[a mean-field microkinetic model on optB88-vdW//rev-vdW-DF2 (worse than guessing on published processes)] thermal ALD of HfSi on Si-terminated HfSi(210) (axes b < c < a) from Hf(N(CH3)2)3Cp, then SiCl4, then H2, doses: 10 Pa for 2 s then 100 Pa for 10 s then 100 Pa for 10 s, with 5 s purges (remark: this model missed its lab check; the model has no sink for the precursor's carbon, so any that stays limits growth; some by-products' volatility is assumed; no growth of HfSi, with solid HfC favoured; that may be false, as this functional puts deposition too far uphill; not yet steady): net per-cycle Hf growth at 300 °C = 0.00 atoms/nm², net per-cycle Si growth at 300 °C = 0.013 atoms/nm², net per-cycle Hf growth at 400 °C = 0.073 atoms/nm², net per-cycle Si growth at 400 °C = 0.073 atoms/nm²
[a mean-field microkinetic model on RPBE//rev-vdW-DF2 (worse than guessing on published processes)] thermal ALD of HfN on Hf/N-terminated HfN(100) using HfF4 and then NH3, doses: 10 Pa for 2 s then 100 Pa for 10 s, with 5 s purges (remark: this model missed its lab check; the model lacks some of a nitride's states, so a lack of growth may be false; saturation is unsure, as dense layers rebuild the surface; no growth of HfN; that may be false, as this functional puts deposition too far uphill): net per-cycle Hf growth at 400 °C = 0.00 atoms/nm², net per-cycle N growth at 400 °C = 0.00 atoms/nm²